Computed values

DFT-PBEsol run on Sn3GeS8 (C2) finished: longitudinal speed of sound in a polycrystal = 2.671 km/s, transverse speed of sound in a polycrystal = 1.524 km/s, elastic Debye temperature = 168.6 K
PET-OMAD-S (machine-learned potential) run on platinum ditelluride (Pa-3) finished: longitudinal speed of sound in a polycrystal = 3.405 km/s, transverse speed of sound in a polycrystal = 1.299 km/s, elastic Debye temperature = 152.3 K
PET-MAD-S 1.6 (machine-learned potential) run on InGa2AlSbAs3 (Amm2) finished: longitudinal speed of sound in a polycrystal = 4.472 km/s, transverse speed of sound in a polycrystal = 2.523 km/s, elastic Debye temperature = 283.2 K
DFT-PBEsol run on BaCoO2 (Cmcm) finished: longitudinal speed of sound in a polycrystal = 4.990 km/s, transverse speed of sound in a polycrystal = 2.601 km/s, elastic Debye temperature = 347.0 K
DFT-PBEsol run on Ta2NbV3Mn6 (Cmmm) (remark: doubtful: it relaxed to a cell whose proportions differ from the given one's by over 8%) finished: longitudinal speed of sound in a polycrystal = 6.245 km/s, transverse speed of sound in a polycrystal = 3.261 km/s, elastic Debye temperature = 465.7 K
DFT-PBEsol run on BGaAl3As5 (Imm2) finished: longitudinal speed of sound in a polycrystal = 5.727 km/s, transverse speed of sound in a polycrystal = 3.266 km/s, elastic Debye temperature = 392.7 K
DFT-PBEsol run on GaAlBAs3 (Imm2) finished: longitudinal speed of sound in a polycrystal = 5.738 km/s, transverse speed of sound in a polycrystal = 3.326 km/s, elastic Debye temperature = 408.6 K
DFT-PBEsol run on Sr2Ca4Te5Se (C2/m) finished: longitudinal speed of sound in a polycrystal = 4.001 km/s, transverse speed of sound in a polycrystal = 2.335 km/s, elastic Debye temperature = 243.6 K
DFT-PBEsol run on MgCdO2 (I-42d) finished: longitudinal speed of sound in a polycrystal = 5.518 km/s, transverse speed of sound in a polycrystal = 2.452 km/s, elastic Debye temperature = 342.8 K
DFT-HSE06 run on MgTaPt6 (Cmmm) finished: longitudinal speed of sound in a polycrystal = 4.453 km/s, transverse speed of sound in a polycrystal = 2.267 km/s, elastic Debye temperature = 303.9 K
DFT-HSE06 run on Ca2Os2SiGeC (Cm) finished: longitudinal speed of sound in a polycrystal = 4.944 km/s, transverse speed of sound in a polycrystal = 2.902 km/s, elastic Debye temperature = 367.6 K
SevenNet-0 (machine-learned potential) run on ScNi4Ga (F-43m) finished: longitudinal speed of sound in a polycrystal = 5.445 km/s, transverse speed of sound in a polycrystal = 2.441 km/s, elastic Debye temperature = 349.2 K
DFT-PBEsol run on La2YLuPSbBi2 (Pm) finished: longitudinal speed of sound in a polycrystal = 3.742 km/s, transverse speed of sound in a polycrystal = 2.107 km/s, elastic Debye temperature = 225.2 K
DFT-PBEsol run on Rh4As4SeS3 (R3) finished: longitudinal speed of sound in a polycrystal = 6.216 km/s, transverse speed of sound in a polycrystal = 3.586 km/s, elastic Debye temperature = 467.8 K
DFT-PBEsol run on Zn2Pd3PtSi4 (C2) finished: longitudinal speed of sound in a polycrystal = 5.079 km/s, transverse speed of sound in a polycrystal = 2.480 km/s, elastic Debye temperature = 330.7 K
PET-OMat-S (machine-learned potential) run on NbCoSi (F-43m) finished: longitudinal speed of sound in a polycrystal = 7.070 km/s, transverse speed of sound in a polycrystal = 3.799 km/s, elastic Debye temperature = 512.1 K
DFT-PBEsol run on Mg2Ge2As3P (C2) finished: longitudinal speed of sound in a polycrystal = 4.921 km/s, transverse speed of sound in a polycrystal = 2.584 km/s, elastic Debye temperature = 298.6 K
DFT-PBEsol run on MgZr3O (Pm-3m) finished: longitudinal speed of sound in a polycrystal = 5.340 km/s, transverse speed of sound in a polycrystal = 2.280 km/s, elastic Debye temperature = 293.7 K
HSEsol run on Pb4O2F2IBr (Cmm2) finished: longitudinal speed of sound in a polycrystal = 2.752 km/s, transverse speed of sound in a polycrystal = 1.498 km/s, elastic Debye temperature = 176.9 K
DFT-PBEsol run on Mg4STeSe2 (Amm2) finished: longitudinal speed of sound in a polycrystal = 4.524 km/s, transverse speed of sound in a polycrystal = 2.144 km/s, elastic Debye temperature = 239.8 K
DFT (LDA) run on GaAl2P2N (Imm2) finished: longitudinal speed of sound in a polycrystal = 7.551 km/s, transverse speed of sound in a polycrystal = 4.126 km/s, elastic Debye temperature = 538.3 K
PET-OMAD-S (machine-learned potential) run on sulvanite-type copper vanadium telluride (P-43m) finished: longitudinal speed of sound in a polycrystal = 2.761 km/s, transverse speed of sound in a polycrystal = 1.497 km/s, elastic Debye temperature = 170.9 K
PET-OMAD-S (machine-learned potential) run on Cu2P (Fm-3m) finished: longitudinal speed of sound in a polycrystal = 5.373 km/s, transverse speed of sound in a polycrystal = 2.698 km/s, elastic Debye temperature = 381.3 K
DFT-PBEsol run on YHfB4 (Immm) finished: longitudinal speed of sound in a polycrystal = 7.841 km/s, transverse speed of sound in a polycrystal = 5.105 km/s, elastic Debye temperature = 756.2 K